Simulation summary

Within r2SCAN+rVV10, C16H12F3NO3 [P-1] is found to have a heat of formation of -0.4 eV per atom.
Within r²SCAN, Ca2Zn4SnGe3 [P-4m2] is found to have a heat of formation of -0.4 eV per atom.